{"formula": "Ti2Rh2AsP", "sg": "P-4m2", "xc": "GGA-PBEsol", "elastic tensor component C13 [GPa]": 153.0, "elastic tensor component C33 [GPa]": 235.8, "elastic tensor component C44 [GPa]": 81.11, "ν_VRH": 0.346, "longitudinal acoustic velocity (polycrystalline average) [km/s]": 6.092, "S-wave velocity of the polycrystalline material [km/s]": 2.957}
{"formula": "orthorhombic intermetallic TiRhPt", "sg": "Imm2, #44", "xc": "AM05", "volume [Å^3/atom]": 14.5}
{"formula": "tetragonal AgInSe2", "case": "ε_[110] = -3%, uniaxial", "xc": "HSE03", "calculated electronic band gap [eV]": 0.82, "observed": "unstrained AgInSe2 (chalcopyrite, I-42d): band gap = 1.24 eV (300 K)"}
{"formula": "Ti3Zr3Au2", "sg": "R32", "xc": "PET-MAD-S 1.6 (machine-learned potential)", "remark": "without LO-TO splitting", "highest-frequency Γ mode without LO–TO splitting [cm⁻¹]": 246}